First-principles data

With r²SCAN, we obtain for LaPd2Ge2 (space group P4/nmm) (no spin) a formation energy of -0.88 eV per atom.

With r²SCAN, we obtain for GdPtPb (space group P-62m) a formation energy of -0.93 eV per atom.

Calculations on YbNiH5 (space group Immm) with r²SCAN yield a formation energy of -0.39 eV per atom.

Calculations on NaGeO(AsO$_{4}$) (space group Pna2$_{1}$, No. 33) with r²SCAN yield a formation energy of -1.69 eV per atom.

With r²SCAN, we obtain for SrNiPd4As3 (space group Cmcm) a formation energy of -0.61 eV per atom.

Calculations on MoNiPt (space group Imm2, No. 44) with r²SCAN yield a formation energy of -0.23 eV per atom.

Calculations on CuMn$_{2}$O$_{4}$ (space group P4$_{1}$22, No. 91) with r²SCAN yield a formation energy of -1.65 eV per atom.

With r2SCAN+rVV10, we obtain for Ge$_{2}$SeS (space group Pmn2$_{1}$, No. 31) a formation energy of -0.24 eV per atom.

Calculations on MgIn2Te2I2 (space group P3m1) with r2SCAN+rVV10 yield a formation energy of -0.77 eV per atom.

Calculations on LiFeCrO4 (space group Pmn21) with r2SCAN+U yield a formation energy of -1.96 eV per atom.

With r2SCAN+U, we obtain for MnGeO$_{2}$(OH)$_{2}$ (space group Fdd2, No. 43) a formation energy of -1.61 eV per atom.

With r2SCAN+U, we obtain for Na$_{2}$MnRuO$_{4}$ (space group P2/m, No. 10) a formation energy of -1.72 eV per atom.